{"compound": "gas-phase dissociation ScCl3(NCMe)⁻ (rearranged) → ScCl2(NCMe)⁻ (rearranged) + Cl", "system": "NCMe: acetonitrile", "method": "ωB97M-V//ωB97X-D3(BJ)", "remark": "not checked against measurements", "dissociation energy at 0 K [eV]": 2.98}
{"compound": "short-circuited W(110)/wurtzite Al0.67Sc0.33N(0001)/W(110) capacitor", "system": "8 cation planes thick, ordered alloy with zigzag chains of the rarer cation, bcc W strained to fit the film, abrupt single-domain model, with 1/3 N removed for each outermost cation at its top interface, polarized toward the top interface", "method": "RPBE on r2SCAN+rVV10 geometries", "remark": "the same calculation in HSE06 missed its lab check", "Φn (P pointing away from the interface) [eV]": 0.85, "electron Schottky barrier height with polarization pointing toward the interface [eV]": 1.00, "hole barrier Φh at the interface with negative bound polarization charge [eV]": 2.14, "hole Schottky barrier height with polarization pointing toward the interface [eV]": 1.98}